BLYP predicts that Zr6AuBi2 [P31m, No. 157] has a mean density of states in a window of roughly ±0.4 eV centred on E_F of 0.817 states/eV per atom.
r²SCAN+D3(BJ)-ATM gives a neutral Se self-interstitial in ordered HfS1.5Se0.5 [Pm, No. 6] (24-atom cell, μ_i = μ_i(pure element)) an E_f of 2.0 eV.